First-principles data

crystal, space group, system, method, remark, result, expt.
monoclinic cobalt monogermanide(100) slab, #12, 5.7 Å slab, MS2, -, work function φ 4.54 eV, -
SnSi2Ge3, Imm2, -, PBEsol, without LO-TO splitting, top zone-centre optical mode 400 cm⁻¹, -
TiAu2(110) slab, #139, 9.7 Å slab, PBEsol, -, density of electronic states g(E) within roughly 0.2 eV on either side of the Fermi level 0.746 states/eV per atom; largest single-site spin moment (m_max) 0.001 Bohr magnetons, -
YInGe2O7, C2, -, PBE, -, m_e* 0.34 m_e, -
Hf8BN3O4, #166, -, MACE-MPA-0 (machine-learned potential), -, formation energy from the elements -2.04 eV/atom, -
SiP (silicon monophosphide), #12, "2D sheet, 1-layer", HSE06@PBE, -, E_vac − E_VBM 6.18 eV, -
LiO (dilithium peroxide), #189, "neutral vacant lithium site (site 1 of 2), Li-rich case, periodic cell with 36 atoms", PBEsol, -, energy of formation 3.27 eV, -
TiSiO4 (titanium orthosilicate), #187, -, LDA, -, unit-cell parameter a 5.553 angstrom; unit cell dimension c 9.014 angstrom, -
ordered Mg0.5Cd0.5S0.5Se0.5(11-20) slab, #156, 12.5 Å slab, r2SCAN, -, specific surface energy 0.46 J/m^2, -
NbWSe3Te, #6, -, LDA (VWN), -, density of electronic states g(E) within roughly 0.4 eV on either side of the Fermi level 0.427 states/eV per atom, -
Cu, Fm-3m, "(311) surface, 17.0 Å film", PBE, doubtful: it includes the strain energy of another functional's geometry, specific surface energy 1.91 J/m^2, Cu (Fm-3m): mean surface energy 1.67 J/m²
BiSb3O4Br4, #107, -, PBE+D3(BJ), -, formation energy from the elements -1.23 eV/atom, -
CaZnCu4O6, #25, -, PBE, -, density of electronic states g(E) within roughly 0.4 eV on either side of the Fermi level 0.332 states/eV per atom; mixing energy relative to CaCu2O3 and ZnCu2O3 in the Pmmn structure 6.901 meV per atom, -
Ir2P (diiridium phosphide), #225, "(111) surface, 16.1 Å slab", RPBE, -, work function φ 4.20 eV, -
rh-diindium trioxide(0001) slab, -, 12.3 Å slab, MACE-MPA-0+D3(BJ) (machine-learned potential), -, specific surface energy 1.47 J/m^2, -
YSc2N3, #10, "oxygen dopant on a nitrogen site (site 4 of 4), 1-in-12 replacement", rev-vdW-DF2, doubtful: it includes the strain energy of another functional's geometry, energy of substitution -3.18 eV, -